{"compound": "Li3Sm3ZrSe8", "space_group": "R-3m", "method": "r²SCAN+rVV10", "electron eff. mass (ab plane) [m0]": 0.45, "electron effective mass along c [m0]": 1.2}
{"compound": "PrRuO3", "space_group": "Pnma", "method": "r2SCAN", "electron mass parallel to the a-axis [m0]": 2.4, "electron effective mass along [010] [m0]": 2.5, "electron effective mass along c [m0]": 3.3}
{"compound": "Sc2Te5O13", "space_group": "P-1", "method": "r²SCAN+rVV10", "electron effective mass at 45° from the b axis [m0]": 1.4, "m_e* at 39° from c [m0]": 1.6, "effective mass of conduction electrons along a direction inclined 21° to the reciprocal lattice vector a* [m0]": 3.4}
{"compound": "CsLaMo2O8", "space_group": "P-3m1", "method": "r2SCAN", "electron eff. mass (ab plane) [m0]": 1.4, "electron effective mass along c [m0]": 5.9}
{"compound": "FeGeOSe", "space_group": "Pca2_1", "method": "r2SCAN", "electron effective mass along [010] [m0]": 2.1, "electron mass parallel to the a-axis [m0]": 2.3, "electron effective mass along c [m0]": 2.9}
{"compound": "UNb2O6", "space_group": "C2/m", "method": "r²SCAN+U", "electron effective mass along c [m0]": 3.1, "effective electron mass along a* [m0]": 10, "electron effective mass along [010] [m0]": 13}
{"compound": "ScPSe2S2", "space_group": "P-1", "method": "r²SCAN+rVV10", "m_e* (11° from [110]) [m0]": 0.64, "m_e* (18° from [1−10]) [m0]": 0.80, "effective mass of electrons at an angle of 21° to the normal of the ab plane [m0]": 4.0}
{"compound": "VMoTe4", "space_group": "P-6m2", "method": "r²SCAN+rVV10", "electron eff. mass (ab plane) [m0]": 0.94}
{"compound": "C13H10BrNO2", "space_group": "P-1", "method": "r²SCAN+rVV10", "electron effective mass at 13° from the b axis [m0]": 5.5, "m_e* at 15° from c [m0]": 27, "effective mass of conduction electrons along a direction inclined 10° to the reciprocal lattice vector a* [m0]": 46}
{"compound": "C18H10N2O", "space_group": "P-1", "method": "r²SCAN+rVV10", "electron effective mass at 8° from the b axis [m0]": 3.1, "m_e* (14° from [10−1]) [m0]": 13, "m_e* (12° from [101]) [m0]": 26}
{"compound": "C4H9FNO3P", "space_group": "P2_12_12_1", "method": "r²SCAN+rVV10", "electron effective mass along c [m0]": 0.96, "electron effective mass along [010] [m0]": 1.1, "electron mass parallel to the a-axis [m0]": 1.1}
{"compound": "Na4PbCl6", "space_group": "Cmcm", "method": "r2SCAN", "electron mass parallel to the a-axis [m0]": 0.83, "electron effective mass along c [m0]": 3.9, "electron effective mass along [010] [m0]": 6.6}
{"compound": "Ca2PtIrO6", "space_group": "C2/m", "method": "r2SCAN", "effective mass of electrons at an angle of 2° to the normal of the ab plane [m0]": 33, "electron effective mass along [010] [m0]": 44}
{"compound": "Ce2SbON", "space_group": "I-4m2", "method": "r2SCAN", "electron eff. mass (ab plane) [m0]": 33, "electron effective mass along c [m0]": 22}
{"compound": "K2YbMgBi2", "space_group": "P-4m2", "method": "r²SCAN+rVV10", "electron eff. mass (ab plane) [m0]": 0.37, "electron effective mass along c [m0]": 0.47}
{"compound": "MgGa2S4", "space_group": "C2/c", "method": "r2SCAN", "effective mass of electrons at an angle of 6° to the normal of the ab plane [m0]": 0.24, "m_e* at 6° from a [m0]": 0.33, "electron effective mass along [010] [m0]": 0.37}